Calculated properties

Formula	Space group	System	Theory	Defect formation energy [eV]
SrLa5Al8Th2O24	P-4m2, #115	neutral O-site vacancy, under oxygen-rich conditions	r2SCAN	6.7
LaHf6N9	P-31m	neutral N vacancy, N-rich	PBEsol	3.3
NbIrSn	F-43m, #216	neutral Ir-site vacancy, under iridium-rich conditions	r2SCAN	4.5
Ni9Al6Si10	R-3m, #166	neutral Ni-site vacancy, under nickel-rich conditions	r2SCAN	1.3
Sr4MgSiTe2Se	P4/nmm, #129	neutral Se-site vacancy, under selenium-rich conditions	r²SCAN+rVV10	5.2
LiBe2BO4	Pnma, #62	neutral O-site vacancy, under oxygen-rich conditions	r2SCAN	7.5
Cs6Ag3BiTa2Te12	C2/c, #15	neutral Ag-site vacancy, under silver-rich conditions	r²SCAN+rVV10	0.8
BiFeCl4	Pban, #50	neutral Bi-site vacancy, under bismuth-rich conditions	r2SCAN	0.2
Mo3(P2O7)2	P-1, #2	neutral Mo-site vacancy, under molybdenum-rich conditions	r²SCAN+U	1.2
lithium zinc vanadate	R3, #146	neutral O-site vacancy, under oxygen-rich conditions	r2SCAN	4.8
ScHf8Zr12Nb6N27	Fm-3m, #225	neutral N-site vacancy, under nitrogen-rich conditions	r2SCAN	0.3
Ba2YCu3O7	Pmmm	neutral O vacancy, O-rich	r2SCAN	1.2
Ca15Ge8SiO32	P1	neutral Ge vacancy, Ge-rich	r²SCANh	0.0
PbSnTe2	Pmc2_1, #26	neutral Sn-site vacancy, under tin-rich conditions	r²SCAN+rVV10	1.4
cubic BaFeO3	-	neutral O-site vacancy, under oxygen-rich conditions	r2SCAN	0.8
BaSrAlTaO6	F-43m	neutral O vacancy, O-rich	r2SCAN	7.0